DFT results

At the r2SCAN level, GeRu₂Y₃ (#123) shows an ε′(633 nm) of -4.3 and an imaginary part of the dielectric constant at a wavelength of 633 nm of 17.
At the r2SCAN level, Ag₂PdZn₄ (#10) shows an ε′(633 nm) of -17 and an imaginary part of the dielectric constant at a wavelength of 633 nm of 12.
According to r2SCAN, Ag₂PdSc₃ (#123) has an ε′(633 nm) of -3.4 and an imaginary part of the dielectric constant at a wavelength of 633 nm of 6.1.
At the r2SCAN level, Ca₅In₆ (#71) shows an ε′(633 nm) of -9.0 and an imaginary part of the dielectric constant at a wavelength of 633 nm of 11.
At the r²SCAN+rVV10 level, BiScSe₂ (#166) shows an ε′(633 nm) of 8.1 and an imaginary part of the dielectric constant at a wavelength of 633 nm of 11.
At the r2SCAN level, Ir₅Zr₃ (#65) shows an ε′(633 nm) of 7.6 and an imaginary part of the dielectric constant at a wavelength of 633 nm of 27.
At the r2SCAN level, Ti4InBiN2 (P-6m2) shows an ε′(633 nm) of -2.8 and an imaginary part of the dielectric constant at a wavelength of 633 nm of 19.
At the r2SCAN level, Al₃Sr₂Zn (#25) shows an ε′(633 nm) of -6.6 and an imaginary part of the dielectric constant at a wavelength of 633 nm of 12.
At the r2SCAN level, Ir₂RhSc₄ (#166) shows an ε′(633 nm) of -4.3 and an imaginary part of the dielectric constant at a wavelength of 633 nm of 21.
At the r2SCAN level, LaMg₆Sn₆ (#71) shows an ε′(633 nm) of -4.5 and an imaginary part of the dielectric constant at a wavelength of 633 nm of 30.
According to r2SCAN, NiPt₂Sc₂ (#71) has an ε′(633 nm) of -1.2 and an imaginary part of the dielectric constant at a wavelength of 633 nm of 22.
At the r2SCAN level, In₃NiPt₂Sc₃ (#189) shows an ε′(633 nm) of 2.7 and an imaginary part of the dielectric constant at a wavelength of 633 nm of 26.
According to r2SCAN, D023 Cu₃Zn (#139) has an ε′(633 nm) of -16 and an imaginary part of the dielectric constant at a wavelength of 633 nm of 3.1.
At the r2SCAN level, CuLaRuY (#216) shows an ε′(633 nm) of -1.1 and an imaginary part of the dielectric constant at a wavelength of 633 nm of 20.
At the r2SCAN level, Ga₂Ti₂W (#127) shows an ε′(633 nm) of 6.1 and an imaginary part of the dielectric constant at a wavelength of 633 nm of 18.
At the r2SCAN level, CoTa₈ (#139) shows an ε′(633 nm) of -5.3 and an imaginary part of the dielectric constant at a wavelength of 633 nm of 24.
At the r2SCAN level, AlAuMnPd (#216) shows an ε′(633 nm) of -9.5 and an imaginary part of the dielectric constant at a wavelength of 633 nm of 4.6.
According to r2SCAN, CuPdSnY (#216) has an ε′(633 nm) of -8.7 and an imaginary part of the dielectric constant at a wavelength of 633 nm of 26.
At the r2SCAN level, La2Pd2Zn3 (C2/m) shows an ε′(633 nm) of -4.5 and an imaginary part of the dielectric constant at a wavelength of 633 nm of 18.
According to r2SCAN, YScAg2 (P4/mmm) has an ε′(633 nm) of -3.7 and an imaginary part of the dielectric constant at a wavelength of 633 nm of 7.3.
At the r2SCAN level, BaSrAu3 (Cmcm) shows an ε′(633 nm) of -3.1 and an imaginary part of the dielectric constant at a wavelength of 633 nm of 11.
According to r2SCAN, FeMn₆Pt (#123) has an ε′(633 nm) of 3.9 and an imaginary part of the dielectric constant at a wavelength of 633 nm of 21.
According to r2SCAN, YSc2Ag3 (P4/mmm) has an ε′(633 nm) of -2.8 and an imaginary part of the dielectric constant at a wavelength of 633 nm of 6.8.
At the r2SCAN level, Al₃Ga₂Sr₂ (#12) shows an ε′(633 nm) of 3.8 and an imaginary part of the dielectric constant at a wavelength of 633 nm of 22.